Q: What does rev-vdW-DF2//r²SCAN+rVV10 give for the reaction HfCp(NMe2)3 → Hf(C5H5)(NMe2)2* + NMe2* (HfCp(NMe2)3 = (cyclopentadienyl)tris(dimethylamido)hafnium) on H/Ru(0001) (θ = 1 ML, fcc hollows) (cell footprint 1.01 nm²) (remark: r2SCAN+rVV10 missed its lab check on barriers; an approximate top, which may be no true saddle; crowded by its periodic images)?
A: The transition-state level, with the zero of energy at the separated reactants is 0.68 eV.

Task: estimate the transition-state theory on optB88-vdW//r²SCAN+rVV10 result for H2O adsorbed on a full inhibitor layer of butyltrihydroxysilane (bound by Si(nBu)(OH)3 + OH* → SiC4H11O3* + H2O; 4.2 per nm²) on amorphous HfO2 with 6.7 OH per nm² (1.19 nm² cell) (remark: r2SCAN+rVV10 missed its lab check on layers' densities and losses; one patch of a glass that a learned potential made; the reference surface relaxed to a lower form).
Answer: Arrhenius E_des for intact molecular desorption at 250 °C 0.79 eV, lg(k_des/s⁻¹), molecular desorption, T = 150 °C 7.0, lg(k_des/s⁻¹), molecular desorption, T = 250 °C 8.8, lg(k_des/s⁻¹), molecular desorption, T = 350 °C 10.0 and lg(k_des/s⁻¹), molecular desorption, T = 450 °C 10.9

Task: estimate the r²SCAN+rVV10 result for the reaction HfCp(NMe2)3 → Hf(C5H5)(NMe2)2* + NMe2* (HfCp(NMe2)3 = (cyclopentadienyl)tris(dimethylamido)hafnium) at a full inhibitor layer of isopropanol (bound by iPrOH → C3H7O* + ½ H2; 3.4 per nm²) on Cu(111) (clean surface) (cell footprint 1.48 nm²) (remark: the inhibitors move aside, over an unknown barrier).
Answer: partial charge of the reacting Cu atom at the transition state from Bader analysis 0.01 e, partial charge of the reacting Hf atom at the transition state from Bader analysis 2.24 e and partial charge of the reacting N atom at the transition state from Bader analysis -1.12 e

Q: What does r²SCAN+rVV10 give for dicarbonyl(methylcyclopentadienyl)(nitrosyl)molybdenum adsorbed on a full inhibitor layer of (dimethylamino)trimethylsilane (bound by SiMe3(NMe2) + H* → SiC3H9* + C2H7N; 2.8 per nm²) on amorphous SiO₂ with 4.1 OH/nm² (cell footprint 1.45 nm²) (remark: one patch of a glass that a learned potential made; the slab has a lower form)?
A: The nearest molecule-to-inhibitor H-H distance is 2.17 Å, the h(Mo) of the precursor above the uppermost heavy atom of the unperturbed layer is 2.1 Å and the Bader net charge of the adsorbate is -0.01 e.